Crystal & Space group & Method & Result \\
\hline
AgAu2PS4 & I222 & r2SCAN+rVV10 & energy above hull 40 meV/atom; cohesive energy 3.47 eV/atom; density 6.40 g/cm³; formation energy with spin-orbit coupling -0.125 eV/atom \\
GaSi2HS & R3m & r2SCAN+rVV10 shifted to the HSE06 gap & calculated onset above band gap 0.75 eV; onset of direct absorption at 10 per μm 3.82 eV; direct absorption at 589 nm 0.084 per μm; efficiency of an ideal solar cell 0.5 μm thick by direct absorption 8.5 % \\
La14ScIn & P4/mmm & r2SCAN & mean Bader basin volume (La) 35.1 Å³; mean Bader basin volume (Sc) 27.3 Å³; mean Bader basin volume (In) 41.3 Å³ \\
BaMgZn & P21/c & r2SCAN & mean Bader charge (Ba) 1.06 e; mean Bader charge (Mg) 0.73 e; mean Bader charge (Zn) -1.79 e \\
Ba8PtAgAu2 & P2/m & r2SCAN & formation energy -0.5 eV per atom \\
CsMnSb & P4/nmm & r2SCAN+rVV10 & sizes of spin moments (with spin-orbit coupling, Mn) 4.28 μB \\
TiTc4Al & Cmmm & r2SCAN & formation energy -0.5 eV per atom \\
Ba2YPdO6 & Fm-3m & r2SCAN & bulk modulus 141 GPa \\